{"compound": "Ca3GaN3", "space_group": "No. 176", "method": "r²SCAN", "mean surface energy of the equilibrium shape [J/m²]": 0.96, "share of the equilibrium shape on its main form of face [%]": 39, "flatness of the equilibrium shape": 1.52, "elongation of the equilibrium shape": 1, "sphericity of the equilibrium shape": 0.88, "formation energy of a 5 nm particle [eV per atom]": -0.833}
{"compound": "Ni3GeSi5", "space_group": "No. 164", "system": "P in dilute solid solution", "method": "r²SCAN", "heat of solution of P [eV]": -0.01, "heat of solution of P at saturation [eV]": 0.30, "change of volume by one atom of P [Å³]": -1.3, "excess of the heat at saturation over that from the element [eV]": 0.31}
{"compound": "Ta6Ir2Pt5Sn7", "space_group": "No. 1", "method": "r²SCAN", "density [g/cm³]": 12.99, "energy above competing phases [meV/atom]": -1, "cohesive energy [eV/atom]": 6.20}
{"compound": "ZrAg6Al2", "space_group": "I4/mmm", "system": "(110) surface", "method": "GGA-PBEsol", "surface energy [J/m²]": 1.2}
{"compound": "ScTiC", "space_group": "No. 216", "method": "r²SCAN", "magnetic moment [μB per atom]": 0.0}
{"compound": "HfTi2O6", "space_group": "C2/m", "method": "HSE", "computed band gap [eV]": 4.5}
{"compound": "GaTi15O32", "space_group": "No. 8", "method": "r2SCAN+U", "bulk modulus [GPa]": 191}
{"compound": "Co2SiP", "space_group": "No. 14", "method": "r²SCAN", "volume [Å³ per atom]": 11}
{"compound": "MnCo3Si4", "space_group": "No. 146", "method": "r²SCAN", "mean energy of a set of vacancies [eV]": 1.01}
{"compound": "Ni3Sb", "space_group": "No. 63", "method": "r²SCAN", "remark": "the magnetic order is undecided", "magnetic moment [μB per atom]": 0.2}
{"compound": "Bi", "space_group": "No. 164", "system": "without spin polarization", "method": "r2SCAN+D4", "formation energy [eV per atom]": 0.0}
{"compound": "SnSe", "space_group": "No. 36", "experimental value": "SnSe (Pnma): smallest direct gap 1.3 eV, density 6.179 g/cm³; SnSe (orthorhombic, Pnma): band gap 0.9 eV", "method": "HSE06+D3", "computed least direct gap [eV]": 0.79, "computed band gap with spin-orbit coupling [eV]": 0.54, "density [g/cm³]": 6.52, "energy above competing phases [meV/atom]": 7}